formula, space group, system, theory, remark, result
Cu, "Fm-3m, cubic", "Zn_Cu + C_i defect complex, 108-site supercell, pair separation 4.02 Å, 1 common host neighbor, C coordinated by 6 Cu", PBEsol on rescaled r²SCAN geometries, not checked against measurements, binding energy Eb (positive values indicate an attractive interaction) 0.006 eV
In single atom on freestanding graphene with a one-hexagon pore whose 6 edge atoms are singly passivated by H, -, -, rev-vdW-DF2 on r²SCAN+rVV10 geometries, the same calculation in r2SCAN+rVV10 missed its lab check, "binding energy at the most stable site, relative to the free atom (positive = bound) 1.05 eV; saddle-point energy for permeation relative to the free atom 1.24 eV; energy of the most strongly bound site measured from the adatom state on the pristine sheet -0.11 eV; transition-state energy for passing through the sheet, relative to an adatom on the pristine sheet 2.18 eV"
one Au atom on free-standing monolayer h-BN with a four-atom hole (one N and its three neighbours), -, -, HSE06+rVV10 on r²SCAN+rVV10 geometries, the same calculation in r2SCAN+rVV10 missed its lab check, "binding energy at the most stable site, relative to the free atom (positive = bound) 4.86 eV; energy of the most strongly bound site measured from the adatom state on the pristine sheet -4.53 eV"
one Mo atom on a free-standing InSe monolayer missing one Se atom from its upper face, -, -, rev-vdW-DF2 on r²SCAN+rVV10 geometries, the same calculation in r2SCAN+rVV10 missed its lab check, "binding energy at the most stable site, relative to the free atom (positive = bound) 4.84 eV; energy of the most strongly bound site measured from the adatom state on the pristine sheet -3.57 eV"
CuAl2, I4/mcm, "C-C pair (interstitial C), θ phase structure, 96-site supercell, 3.21 Å apart, sharing 2 host neighbours, each C beside 5 Al", PBEsol on rescaled r²SCAN geometries, not checked against measurements, binding energy Eb (positive values indicate an attractive interaction) 0.507 eV
"one Al atom on free-standing pristine graphene, at 6% biaxial tension", -, -, RPBE on r²SCAN+rVV10 geometries, the same calculation in r2SCAN+rVV10 missed its lab check, "binding energy at the most stable site, relative to the free atom (positive = bound) 1.13 eV; saddle-point energy for permeation relative to the free atom 5.27 eV"
one Na atom on free-standing monolayer 1H-WS2 with a vacancy of one W and three of its S neighbours (cut from the upper face), -, -, HSE06+rVV10 on r²SCAN+rVV10 geometries, the same calculation in r2SCAN+rVV10 missed its lab check, "binding energy at the most stable site, relative to the free atom (positive = bound) 2.38 eV; saddle-point energy for permeation relative to the free atom -0.72 eV; energy of the most strongly bound site measured from the adatom state on the pristine sheet -1.42 eV; transition-state energy for passing through the sheet, relative to an adatom on the pristine sheet 0.24 eV"
one Cu atom on free-standing monolayer 1H-MoSe2 with one Mo vacancy, -, -, HSE06+rVV10 on r²SCAN+rVV10 geometries, the same calculation in r2SCAN+rVV10 missed its lab check, "binding energy at the most stable site, relative to the free atom (positive = bound) 5.10 eV; saddle-point energy for permeation relative to the free atom -4.85 eV; energy of the most strongly bound site measured from the adatom state on the pristine sheet -3.83 eV; transition-state energy for passing through the sheet, relative to an adatom on the pristine sheet -3.58 eV"
Cd single atom on freestanding graphene with a one-hexagon pore whose 6 edge atoms are singly passivated by H, -, -, RPBE on r²SCAN+rVV10 geometries, the same calculation in r2SCAN+rVV10 missed its lab check, "binding energy at the most stable site, relative to the free atom (positive = bound) -0.14 eV; saddle-point energy for permeation relative to the free atom 2.85 eV; energy of the most strongly bound site measured from the adatom state on the pristine sheet 0.02 eV; transition-state energy for passing through the sheet, relative to an adatom on the pristine sheet 2.73 eV"
Rh, Fm-3m, "O-O pair (interstitial O), 108-site supercell, 2.65 Å apart, sharing 1 host neighbour, each O beside 4 Rh", r²SCAN, "not checked against measurements; the interaction reaches far, so further shells and periodic images may matter", binding energy Eb (positive values indicate an attractive interaction) 0.043 eV
one Au atom on free-standing pristine monolayer 1H-MoS2, -, -, rev-vdW-DF2 on r²SCAN+rVV10 geometries, the same calculation in r2SCAN+rVV10 missed its lab check, "binding energy at the most stable site, relative to the free atom (positive = bound) 0.90 eV; saddle-point energy for permeation relative to the free atom 5.29 eV"
"lone manganese adatom on suspended monolayer 1H-WS2 with one W and three of its coordinating S atoms missing, cut from the upper surface", -, -, r²SCAN+rVV10, this method missed its lab check, "binding energy at the most stable site, relative to the free atom (positive = bound) 4.53 eV; E_f at the lowest-energy site (μ_Mn = bulk Mn) -1.07 eV; energy of the most strongly bound site measured from the adatom state on the pristine sheet -3.90 eV"
"one V atom on free-standing monolayer 1T-HfSe2 with two Se vacancies, one in each face and as close as they can be", -, -, r²SCAN+rVV10, this method missed its lab check; the empty opening is metastable, "binding energy at the most stable site, relative to the free atom (positive = bound) 3.85 eV; E_f at the lowest-energy site (μ_V = bulk V) 1.06 eV; energy of the most strongly bound site measured from the adatom state on the pristine sheet -0.85 eV"
single In atom on freestanding 1H-MoSe2 monolayer with one Se vacancy in the top Se layer, -, -, r²SCAN+rVV10, this method missed its lab check, "binding energy at the most stable site, relative to the free atom (positive = bound) 2.59 eV; saddle-point energy for permeation relative to the free atom 2.80 eV; E_f at the lowest-energy site (μ_In = bulk In) 0.05 eV; transition-state energy of through-layer migration, bulk indium as reference 5.45 eV; energy of the most strongly bound site measured from the adatom state on the pristine sheet -1.38 eV; transition-state energy for passing through the sheet, relative to an adatom on the pristine sheet 4.01 eV"
one Ni atom on free-standing monolayer 1H-WSe2 with a vacancy of one W and all its six Se neighbours, -, -, RPBE on r²SCAN+rVV10 geometries, the same calculation in r2SCAN+rVV10 missed its lab check; the empty opening is metastable, "binding energy at the most stable site, relative to the free atom (positive = bound) 4.46 eV; energy of the most strongly bound site measured from the adatom state on the pristine sheet -2.45 eV"
"one Ru atom on free-standing monolayer 1H-MoS2 with two S vacancies, one in each face and as close as they can be", -, -, r²SCAN+rVV10, this method missed its lab check, "binding energy at the most stable site, relative to the free atom (positive = bound) 4.72 eV; saddle-point energy for permeation relative to the free atom -1.98 eV; E_f at the lowest-energy site (μ_Ru = bulk Ru) 1.96 eV; transition-state energy of through-layer migration, bulk ruthenium as reference 4.69 eV; energy of the most strongly bound site measured from the adatom state on the pristine sheet -1.87 eV; transition-state energy for passing through the sheet, relative to an adatom on the pristine sheet 0.87 eV"